| Formula | Symmetry | Method | Unscreened plasma energy of the conduction electrons [eV] | Minimum principal-axis bare plasma energy ħω_p,min [eV] | Lowest plasmon energy [eV] | Percentage of solar radiation absorbed by an opaque slab [%] | T_vis of a 10 nm film [%] | Hyperbolic spectral bandwidth Δ(ħω) [eV] |
|---|---|---|---|---|---|---|---|---|
| Y₄AuZn₂Al | R3̄m | r2SCAN | 3.67 | 3.40 | 12.59 | 46 | 26 | 0.00 |